DFT results

HSE06 run on tetragonal Ni-Cu-Al compound Ni2CuAl (100) (space group I4/mmm), 9.3 Å thick film finished: density of states within about 0.2 eV of the Fermi energy = 0.252 states/eV per atom
r2SCAN run on rhombohedral lithium barium cadmium germanide (Li2BaCd2Ge2) (space group R-3m), (10-11)-oriented surface, 11.7 Å thick film finished: work function = 3.41 eV
HSE06 run on Ba2CuGa3Ge4 (space group P-4m2), neutral Ge-on-Ga antisite (5-fold site), 30-atom cell, from the pure elements (remark: doubtful: it includes the strain energy of another functional's geometry) finished: defect formation energy = 0.59 eV
r²SCAN+D3(BJ) run on monoclinic tantalum tin selenide (TaSn2Se6) (space group C2/m), sheet, thickness 1 layer finished: average nearest-neighbor distance ⟨d_NN⟩ = 2.632 Å, distance between the outermost atomic planes = 3.230 Å, lattice constant a = 3.696 Å, b-axis length = 20.19 Å
HSE06 run on orthorhombic Ca-Mg-Ag compound CaMg5Ag2 (010) (space group Immm), 13.0 Å thick film finished: calculated band gap = 0.00 eV
HISS run on La2NiO4 (space group Cmce), Pb substituting for La, 12.5% Pb (remark: doubtful) finished: total magnetic moment per cell = 7 μ_B, max. atomic spin moment m_s = 1.627 μ_B
HSE06 run on monoclinic Ag2Al2S3Te (space group C2) finished: calculated band gap = 2.63 eV
HSE06 run on rhombohedral In3GaPSb3 (11-20) (space group R3m), 6.6 Å thick film finished: calculated direct gap E_g,dir = 1.086 eV
PBEsol run on CdZn2SSe2 (space group Cm) finished: bulk modulus B = 64 GPa
MS0 run on KBa2BiO5 (space group Immm), S substituting for O (next to 1 Bi), 1 in 20 (remark: doubtful: it includes the strain energy of another functional's geometry) finished: energy of substitution = 1.78 eV
HSE06 run on TaNbW6 (space group Imm2), (010) surface, 11.2 Å film finished: density of states within about 0.2 eV of the Fermi energy = 0.447 states/eV per atom
HSE06 run on cubic Ag-Sn compound Ag7Sn (space group Fm-3m), neutral Va_Sn defect, 32-atom supercell finished: density of states within about 0.4 eV of the Fermi energy = 0.245 states/eV per atom